Crystal & Space group & System & Functional & Remark & Result \\
\hline
Hg1 Mg4 S2 Te3 & R3m & - & r2SCAN+rVV10 & - & hole effective mass m_h* harmonically averaged over directions 0.278 m0 \\
cubic perovskite CsHgF3 & Pm-3m & (111)-plane biaxial strain: -2.4% & LDA & doubtful & hole effective mass m_h* harmonically averaged over directions 0.736 m0 \\
Mg4 O5 Zn1 & R-3m & - & TASK & - & hole effective mass m_h* harmonically averaged over directions 1.354 m0 \\
Ag1 Au1 Cu1 S4 Sb1 & P222 & - & r²SCAN & doubtful & hole effective mass m_h* harmonically averaged over directions 0.817 m0 \\
Br4 F1 Li5 & R-3m & - & PBEsol & - & hole effective mass m_h* harmonically averaged over directions 1.056 m0 \\
Al5P3As2 & Imm2 & - & r²SCAN & - & hole effective mass m_h* harmonically averaged over directions 0.371 m0 \\
In1 Lu7 O12 & Pm & - & AK13 & doubtful & hole effective mass m_h* harmonically averaged over directions 2.585 m0 \\
As1 Sb1 Sr3 & Pmmn & - & r²SCAN & - & hole effective mass m_h* harmonically averaged over directions 0.934 m0 \\
Ba1 Ca2 O3 S3 Zn3 & R3 & - & WC & - & hole effective mass m_h* harmonically averaged over directions 0.459 m0 \\
NaCd2InS4 & I-42m & - & LDA & - & hole effective mass m_h* harmonically averaged over directions 0.416 m0 \\
Zn2Hg3STe4 & Cm & - & HSE06 & - & hole effective mass m_h* harmonically averaged over directions 0.138 m0 \\
Ge1 Li1 Pd1 Y1 & F-43m & - & WC & - & hole effective mass m_h* harmonically averaged over directions 0.242 m0 \\
S1 Se2 Te1 Zn4 & Pm & - & LDA (VWN) & doubtful & hole effective mass m_h* harmonically averaged over directions 0.326 m0 \\
Al2 As1 P1 & R3m & - & r²SCAN & - & hole effective mass m_h* harmonically averaged over directions 0.339 m0 \\
Ir3 Li3 Si1 Sn2 Ti3 & Imm2 & - & AM05 & doubtful & hole effective mass m_h* harmonically averaged over directions 0.845 m0 \\
Cd1 O4 Zn1 & P2_1/c & - & optPBE-vdW & - & hole effective mass m_h* harmonically averaged over directions 1.210 m0; maximum zone-centre vibrational frequency of the computational cell 800.6 cm^-1; E_mix (ref. ZnO2 and CdO2, both Pa-3) 25.16 meV atom⁻¹ \\